Computed values

NbW6Mo5 [Immm], (001) surface, 13.4 Å film
functional: BEEF-vdW
remark: doubtful: it includes the strain energy of another functional's geometry
surface energy per unit area: 3.19 J/m2